| Compound | Case | Method | Remark | Reactive adsorption energy from the gas (negative if exothermic) [eV] |
|---|---|---|---|---|
| AlMe3 adsorbed on hydroxylated bixbyite In2O3(111), with 3.4 bridging OH per nm² | coverage 0.56 per nm², reacted: split into AlC2H6 (on O) and CH3 (on O), 1 Al-C bond opened | r²SCAN+rVV10 | not checked against measurements; electrons probably enter the slab's conduction band, so it's sensitive to the cell and method; counts from the monomer, though the vapour can be largely dimers; other products may be lower | -2.59 |
| AlMe2Cl adsorbed on bare rutile GeO2(110) | coverage 0.93 per nm², reacted: split into AlCH3Cl (on O) and CH3 (on Ge), 1 Al-C bond opened | ωB97M-V//r²SCAN+rVV10 | not checked against measurements; depends on the slab's thickness; counts from the monomer, though the vapour can be largely dimers; other products may be lower | -3.84 |
| MeSO3H adsorbed on hydroxylated monoclinic ZrO2(-111), with 4.5 bridging OH per nm² | coverage 0.75 per nm², reacted: split into CH3SO3 (on Zr) and H (on O), 1 O-H bond opened | ωB97M-V//r²SCAN+rVV10 | not checked against measurements; other products may be lower | -2.93 |
| PCl3 adsorbate on the clean (0001) surface of cobalt | coverage 1.19 per nm², reacted: split into P (on Co) and 3 × Cl (on Co), 3 P-Cl bonds opened | rev-vdW-DF2 | the same calculation in r2SCAN+rVV10 missed its lab check; other products may be lower | -5.36 |
| Hf(MeCp)2Me(OMe) adsorbed on W(110), with half a layer of O in threefold hollows (2×1) | coverage 0.59 per nm², reacted: split into HfC13H17O (on O) and CH3 (on W), 1 Hf-C bond opened | r²SCAN+rVV10 | not checked against measurements; other products may be lower | -2.27 |
| N2O adsorbed on bare cubic TaN(100), distorted | coverage 0.65 per nm², reacted: split into N2 (on Ta) and O (on Ta), 1 N-O bond opened | r²SCAN+rVV10 | this method missed its lab check; the thin slab distorts; the surface is metastable, as it has a lower form; other products may be lower | -5.54 |
| ethanoic acid adsorbed on the clean (10-10) face of GaN | coverage 1.01 per nm², reacted: split into C2H3O2 (on Ga) and H (on N), 1 O-H bond opened | RPBE-D3//r²SCAN+rVV10 | not checked against measurements; other products may be lower | -3.11 |
| adsorbed HI on a bare α-Al2O3 (0001) surface | coverage 0.73 per nm², reacted: split into I (on Al) and H (on O), 1 I-H bond opened | ωB97M-V//r²SCAN+rVV10 | not checked against measurements; other products may be lower | -2.12 |
| AlMe3 adsorbed on bare rutile TiO2(110) | coverage 0.87 per nm², reacted: split into AlCH3 (on O) and C2H6 (unbound), 2 Al-C bonds opened and 1 C-C bond formed | r²SCAN+rVV10 | not checked against measurements; depends on the slab's thickness; counts from the monomer, though the vapour can be largely dimers; other products may be lower | -3.46 |
| AlMe2Cl on the 2×1-reconstructed Si(100) surface, Br-terminated with one Br on each dimer atom | coverage 0.85 per nm², reacted: split into AlCH3ClBr (with Br from the surface, unbound) and CH3 (on Si), 1 Al-C bond opened | ωB97M-V//r²SCAN+rVV10 | not checked against measurements; counts from the monomer, though the vapour can be largely dimers; other products may be lower | -1.35 |
| SiH2Cl2 adsorbed on Ge(100)-(2×1), with one OH and one H on each dimer, and every OH on the same side of the row | coverage 0.78 per nm², reacted: split into SiOH2Cl2 (with OH from the surface, unbound) and H (on Ge), 1 Si-H bond opened | ωB97M-V//r²SCAN+rVV10 | not checked against measurements; other products may be lower | -1.68 |
| SiH4 adsorbed on fluorinated rutile SnO2(110), with 4.7 terminal F and 4.7 bridging F per nm² | coverage 0.78 per nm², reacted: split into SiH2F2 (with F2 from the surface, unbound) and H2 (unbound), 2 Si-H bonds opened and 1 H-H bond formed | r²SCAN+rVV10 | not checked against measurements; electrons probably enter the slab's conduction band, so it's sensitive to the cell and method; depends on the slab's thickness; other products may be lower | -1.65 |
| diethylzinc (DEZ) adsorbed on a bare Ir(111) slab | coverage 0.98 per nm², reacted: split into ZnC2H5 (on Ir) and C2H5 (on Ir), 1 Zn-C bond opened | rev-vdW-DF2 | the same calculation in r2SCAN+rVV10 missed its lab check | -2.49 |
| TiCl4 adsorbate on the clean (110) surface of molybdenum | coverage 0.89 per nm², reacted: split into TiCl2 (on Mo) and 2 × Cl (on Mo), 2 Ti-Cl bonds opened | vdW-DF2 | the same calculation in r2SCAN+rVV10 missed its lab check; other products may be lower | -2.42 |
| clean monoclinic HfO2(-111) substrate after CF2 adsorption | coverage 0.76 per nm², reacted: split into CF (on Hf and O) and F (on Hf), 1 C-F bond opened | RPBE-D3//r²SCAN+rVV10 | not checked against measurements; other products may be lower | -2.87 |
| acetylacetone (enol) adsorbed on bare hexagonal La2O3(0001) | coverage 0.83 per nm², reacted: split into C5H7O2 (on La) and H (on O), 1 O-H bond opened | RPBE-D3//r²SCAN+rVV10 | other products may be lower | -1.33 |